Calculations on Cu₂Au₃Zn₄ (#71) with r2SCAN meta-GGA yield an average Bader charge of Cu of 0.18 e, an average Bader charge of Au of -0.60 e and an average Bader charge of Zn of 0.36 e.
With r2SCAN meta-GGA, we obtain for Nb₃Co₃C (#227) an average Bader charge of Nb of 1.16 e, an average Bader charge of Co of -0.51 e and an average Bader charge of C of -1.96 e.
With r2SCAN meta-GGA, we obtain for Y3CuGeSe7 (P63) an average Bader charge of Y of 1.98 e, an average Bader charge of Cu of 0.27 e, an average Bader charge of Ge of 1.03 e and an average Bader charge of Se of -1.03 e.
With r2SCAN meta-GGA, we obtain for Sr₂Cu₄AgAs₃ (#115) an average Bader charge of Sr of 1.41 e, an average Bader charge of Cu of 0.04 e, an average Bader charge of Ag of -0.22 e and an average Bader charge of As of -0.92 e.